| Formula | Symmetry | Case | Theory | Remark | Result |
|---|---|---|---|---|---|
| PtS | P42/mmc | Ta substituting for Pt, 1 in 16 | GGA-PBEsol | - | calculated gap between filled and empty levels 0.000 eV |
| SrZrO3 | Pnma | Ag substituting for Zr, 1 in 8 | GGA-PBEsol | - | calculated gap between filled and empty levels 0.000 eV |
| tetragonal CaRuO₄ | I4₁ | neutral Caᵢ defect, 24 atoms per supercell | TASK | - | calculated gap between filled and empty levels 0.000 eV |
| alpha2-trititanium aluminide | - | Pd_{Al} defect, 1/6 substitution | vdW-DF-C09 | - | calculated gap between filled and empty levels 0.000 eV |
| chalcopyrite copper indium telluride | - | Mo_{Cu} defect, 1/8 substitution | r²SCAN | - | calculated gap between filled and empty levels 0.000 eV |
| 1T-titanium disulfide | - | Fe_{Ti} defect, doped with 25% iron | PBE0 | doubtful: the run may have ended in a false, metastable or unconverged electronic or spin state | calculated gap between filled and empty levels 0.000 eV; net spin moment of the cell 2 μB; largest spin moment on one atom 2.683 μB |
| Ga4AlAsSb4 | Cm | - | GGA-PBEsol | - | calculated gap between filled and empty levels 0.145 eV |
| monoclinic Sr₂Cu₂HfSe₅ | C2/m | - | vdW-DF-cx | - | calculated gap between filled and empty levels 0.109 eV |
| rhombohedral Cd₆HgSe₇ | R3m | neutral Hg_{Cd} defect (site 3 of 6), 42 atoms per supercell | GGA-PBEsol | - | calculated gap between filled and empty levels 0.049 eV |
| wolframite-type indium vanadate | P2/c | Cu_{In} defect, 1/4 substitution | GGA-PBEsol | - | calculated gap between filled and empty levels 0.113 eV |
| tetragonal Ag₂CuPTe₄ | I-4 | Pd_{Ag} defect (site 2 of 2), 1/8 substitution | HSE | - | calculated gap between filled and empty levels 0.000 eV |
| antiperovskite Ba₃SnO | - | Br_{O} defect, 1/8 substitution | GGA-PBEsol | - | calculated gap between filled and empty levels 0.000 eV |
| 2H-germanium | - | H_{Ge} defect, 1/48 substitution | vdW-DF3-opt1 | - | calculated gap between filled and empty levels 0.000 eV |
| rhombohedral BaOsF₆ | R-3m | Pb_{Ba} defect, 1/4 substitution | HSE12 | - | calculated gap between filled and empty levels 2.821 eV; net spin moment of the cell 8 μB; largest spin moment on one atom 1.271 μB |
| Hg2ZnSTe2 | Cm | As substituting for Te (site 2 of 4), 8.33% As | HSE | - | calculated gap between filled and empty levels 0.000 eV |
| CoSb₂O₃Br₂ | - | Pb_{Sb} defect in a sheet, doped with 25% lead | HSE | not the ground state | calculated gap between filled and empty levels 1.858 eV; net spin moment of the cell 7 μB; largest spin moment on one atom 2.990 μB |
| B1 yttrium nitride | - | Sr_{Y} defect, 1/27 substitution | HSE | doubtful: the run may have ended in a false, metastable or unconverged electronic or spin state | calculated gap between filled and empty levels 0.000 eV |
| monoclinic B₅N₃As₂ | Cm | Si_{As} defect (site 1 of 2), 1/6 substitution | DFT-LDA | - | calculated gap between filled and empty levels 0.000 eV |
| orthorhombic In₈PAs₆Sb | Fmm2 | neutral V_{In} defect (next to 3 As and 1 Sb), 32 atoms per supercell | r2SCAN+D3(BJ)-ATM | - | calculated gap between filled and empty levels 0.000 eV |
| cubic magnesium germanide | - | Co_{Mg} defect, 1/32 substitution | GGA-PBEsol | doubtful: the moment doesn't fit the electron count, so bands are partly filled on this k-mesh | calculated gap between filled and empty levels 0.000 eV |
| monoclinic ZnN₂H₄Te | P2₁ | neutral V_{H} defect (site 1 of 4), 32 atoms per supercell | r2SCAN+D3(BJ)-ATM | - | calculated gap between filled and empty levels 1.139 eV |
| CsVS2O8 | P-3 | - | PBE0-1/3 | - | calculated gap between filled and empty levels 5.325 eV; largest spin moment on one atom 1.692 μB |
| BiO₂ | P-1, #2 | substitutional Ir on the Bi site (6-fold site), 1-in-12 replacement | HSE | - | calculated gap between filled and empty levels 0.920 eV; net spin moment of the cell 2 μB; largest spin moment on one atom 1.200 μB |
| tetragonal MgZnO₂ | I-42d | Mn_{Zn} defect, 1-in-8 doping, with +0.75% equibiaxial strain parallel to (001) | GW (G0W0@r2SCAN) | - | calculated gap between filled and empty levels 2.488 eV |